Calculated properties

low-cristobalite SiO2(101) (single-silanol coverage: 4.9 nm⁻²), band of the Si-O stretch of O bonded to Hf and Si (mixed with the Hf-O stretch of O bonded to Hf and Si; one mode per cell) at the reacting site before the step O-HfBr3* + H2O → O-HfBr2(OH)* + HBr (earlier: HfBr4 binds at O-H and loses Br as HBr), 1.6 nm² per periodic cell | GGA-PBEsol (remark: not checked against measurements; rough, from few k-points) | in-plane IR intensity per cell (x + y) 240 km/mol